With ωB97X-D3(BJ), we obtain for the pre-reaction complex of the gas-phase oxidative addition Mo(C6H6)(CO)2 + HI → MoH(C6H6)I(CO)2 (singlet) a I-H distance (bond that the reaction breaks) of 1.62 Å, a I-H Mayer bond order (bond that the reaction breaks) of 0.94, a Mo-I distance (bond that the reaction forms) of 2.74 Å, a Mo-I Mayer bond order (bond that the reaction forms) of 0.59, a Mo-H distance (bond that the reaction forms) of 3.55 Å and a Mo-H Mayer bond order (bond that the reaction forms) of 0.00.